DFT results

| formula | symmetry | case | theory | remark | result |
|---|---|---|---|---|---|
| BaSrRh2Ge2 | P4mm, No. 99 | - | r2SCAN+rVV10 | - | calculated layer band gap 0.00 eV |
| ZnSnSbAs | Cc | C on As's site | DD-RSH-CAM | - | transition level above valence band (0/-1) 0.01 eV; transition level below conduction band (0/-1) 0.57 eV |
| Ag$_{3}$NSeO$_{3}$ | R3c | F atom occupying an O lattice site (FO), in equilibrium with the phases into which the crystal would decompose | r2SCAN with HSE06 band edges | further charges may be stable | formation energy with Fermi level at valence band top (charge -1) 1.57 eV |
| SrCuAs (strontium copper arsenide) | P6$_{3}$/mmc | Mg atom occupying a Cu lattice site (MgCu) | HSE06 | - | transition level above valence band (+1/0) 0.51 eV; transition level below conduction band (+1/0) 0.03 eV |
| ceria (CeO2) | Fm-3m | interstitial Ru | DD-RSH-CAM | - | transition level above valence band (+4/+3) 2.28 eV; transition level below conduction band (+4/+3) 2.67 eV; transition level above valence band (+3/+2) 2.64 eV; transition level below conduction band (+3/+2) 2.31 eV |
| Co3FeS4 | P-43m | (100) surface, ending in half a plane of Co over 2 S | r2SCAN | - | tensile surface stress averaged over directions -0.4 N/m |
| Mg3TeO6 | R3 | interstitial O, in the growth that favours it most | r2SCAN with HSE06 band edges | - | formation energy with Fermi level in mid gap 3.48 eV |
| β-Ga2O3 | C2/m | Be on Ga's site next to Be on Ga's site | HSE06 | - | net spin moment (charge 0) 0 μB; net spin moment (charge -1) 1 μB; net spin moment (charge -2) 0 μB |